Calculated properties

Within optB86b-vdW, the neutral S vacancy (V$_{\mathrm{S}}$) (site 8 of 8) in HfSn$_{3}$S$_{8}$ [Cm, No. 8] (relative to the pure elements, supercell of 24 atoms) (remark: doubtful: it includes the strain energy of another functional's geometry) is found to have a formation energy E$_{f}$ of 1.70 eV.